Computed values

Crystal, Symmetry, Case, Method, Remark, Result
an isolated pair of neutral Si and In atoms, -, "lowest electronic state found, classical scattering by the repulsive part of the potential, by centre-of-mass energy", scalar-relativistic Hartree-Fock, not checked against measurements, momentum-transfer cross section (at 100 eV) 3.88 Å²; momentum-transfer cross section (at 300 eV) 2.36 Å²; momentum-transfer cross section (at 1000 eV) 1.21 Å²; momentum-transfer cross section (at 3000 eV) 0.577 Å²
splitting of CCHC(O)CHC* into co-products CCHCO* and CHC* on the (211) face of rhodium, -, -, optB88-vdW//rev-vdW-DF2, the same calculation in rev-vdW-DF2 missed its lab check, activation barrier from the adsorbed reactant 0.62 eV
gaseous GeMe3(SH), -, -, PBE0-D3(BJ), -, dipole moment 2.18 D; HOMO energy -6.87 eV; calculated HOMO-LUMO gap 6.48 eV; zero-point energy 313.2 kJ/mol; standard entropy at 298 K 404 J/(mol K); harmonic wavenumber of the strongest infrared band 847 cm-1
ordered Hf0.5Zr0.5O2, Pc, "Zr vacancy neighboring the O vacancy, polar orthorhombic phase, Hf and Zr in alternate (001) planes, charge -3, spin 1/2, on the O site with 1 Hf and 2 Zr at a mean 2.11 Å, about C1 symmetry, nucleus: Hf with 6 O at 2.02 to 2.22 Å, 3.53 Å from the atom with the most spin", HSE06 hybrid DFT, the isotropic part lacks core polarization, isotropic ¹⁷⁷Hf hyperfine coupling a 192 MHz; axial ¹⁷⁷Hf hyperfine coupling b (A∥ = a + 2b) 9.78 MHz
reaction Al(CH3)* → Al* + CH3* on Al-terminated θ-CuAl2(001), -, -, harmonic transition-state theory on r2SCAN+rVV10//rev-vdW-DF2, the same calculation in rev-vdW-DF2 missed its lab check on barriers, "log10 of the forward rate constant in s⁻¹ (200 °C) 7.2; log10 of the forward rate constant in s⁻¹ (300 °C) 8.0; log10 of the forward rate constant in s⁻¹ (400 °C) 8.5; log10 of the backward rate constant in s⁻¹ (300 °C, per site at unit coverages) 8.1"
"hydroxylated monoclinic HfO2(-111), with 2.3 terminal OH and 2.3 bridging OH per nm²", -, "O atom (in Br2HHfO; bonded to H and Hf) of the adsorbed product of the step O-HfBr3* + H2O → O-HfBr2(OH)* + HBr (earlier: HfBr4 binds at O-H and loses Br as HBr), coverage 0.76 per nm²", r2SCAN on r2SCAN+rVV10 geometries, the product may have lower forms, "Bader charge of O (ground state) -1.28 e; Bader charge of O (with the core hole, counting its charge) -0.77 e; adsorbate's gain of Bader electrons with the core hole (which overstates the charge transfer) 0.26"
polar orthorhombic (Pca21) ZrO2 with Be on 3.12% of the cation sites and compensating vacancies on 1.56% of the O sites, -, "(001) film at -2% biaxial strain, one quasi-random Zr31BeO63 cell, single domain, axis 1 the long one and 3 along the polarization as counted from fluorite", r2SCAN meta-GGA, not checked against measurements; functionals disagree widely, "piezoelectric constant d33,f of a clamped film (along its normal) -4.36 pm/V"
Si–Si oxidation reaction between the ClO⁻ anion and the SiH2(SiH3)–SiH3 molecular cluster model of silicon in water, -, "microsolvated by 3 additional H2O, c(etchant) = 1 mol/L, oxidation in multiple steps", r2SCAN-D4/SMD//B3LYP-D4, this method missed its lab check; the change with temperature is unreliable, "log10 of the Eyring rate per bond in s⁻¹ (80 °C, 1 mol/L of etchant) 3.6"
anatase-type TiO2 containing 1 oxygen vacancy and 2 Ti-site Al for every 8 formula units, -, "lowest arrangement found, (001) film at +2% biaxial strain, space group P-1, the ideal anatase cell's axes a ≤ b, single domain at 0 K and fixed strain", DFT-LDA, the same calculation in r2SCAN+rVV10 missed its lab check, mean static permittivity 19.8; static permittivity normal to the film 20.0; static permittivity along a 16.2; static permittivity along b 23.7; static permittivity along c 19.5
"Si(100)-(2×1) with two H per dimer, one on each dimer atom", -, "B2H6 adsorbed, 1.18 nm² periodic slab, gas held at 10 Pa", transition-state theory on r2SCAN+rVV10, not checked against measurements, "log10 of the equilibrium fractional coverage by the intact molecule, ignoring reactions (250 °C) -9.0"
Mg3Hg, P63/mmc, r2SCAN structure, PBEsol + Boltzmann transport with a constant mean free path, not checked against measurements, "transverse orbital magnetoresistance Δρ/ρ (averaged over three axes, with field times mean free path at 100 T nm) 2.0 %; transverse orbital magnetoresistance Δρ/ρ (averaged over three axes, with field times mean free path at 1000 T nm) 58 %; longitudinal orbital magnetoresistance Δρ/ρ (averaged over three axes, with field times mean free path at 100 T nm) 0.58 %; longitudinal orbital magnetoresistance Δρ/ρ (averaged over three axes, with field times mean free path at 1000 T nm) 12 %"
the reaction Mo(CH2CHCH2)* + H* → Mo* + CH3CHCH2* on Mo(110), -, -, rev-vdW-DF2, this method puts whole depositions too far uphill, reaction energy (each species adsorbed separately) 0.57 eV
Ru, P63/mmc, "foreign Mo atom on the (0001) crystal face, Mo substituting for a step-edge Ru atom at the close-packed A step (square microfacet), one per 8.1 Å of step, unreconstructed vicinal (01-19) surface, alternating A and B steps, mean terrace width 10.5 Å", r2SCAN+rVV10 on rescaled PBEsol geometries, -, magnetic moment of Mo 0.0 μB
amorphous indium zinc oxide (2:1 In:Zn) with one O replaced by F, -, -, HSE06 (relaxed in HSE06), "a learned potential made the glass; not checked against measurements; only 8 of 16 sites gave a value; some sites trap no further electrons; some of its traps are shallow in r2SCAN, and may ionise in a larger cell", standard deviation over sites of the transition level (+1/-1) 0.32 eV
NiCuSb2, P-3m1, -, RPBE + Boltzmann transport, the same calculation in r2SCAN missed its lab check, phonon-limited resistivity at 373 K (along a) 11.8 μΩ cm; phonon-limited resistivity at 373 K (along c) 21.5 μΩ cm; phonon-limited resistivity at 373 K (averaged over directions) 13.9 μΩ cm
the aqueous equilibrium [VO2(OH)2]⁻ + HF ⇌ [VO2F(OH)]⁻ + H2O, -, -, DLPNO-CCSD(T)/CBS//B3LYP-D4 plus ωB97M-V/SMD solvation with no outer waters, "not checked against measurements, and ωB97M-V/SMD's mean absolute error on binding constants is 8.1 log units; a large T1 diagnostic", log10 of the equilibrium constant at 25 °C 7.6